We ran vdW-DF3-opt2 on MgYNi₂Ga₂ [P3̄m1] and found that its computed electronic band gap is 0.0 eV.
We ran r2SCAN+SOC on Cd3Pt2Au [P4/mmm] and found that its V/N is 18 Å3/atom.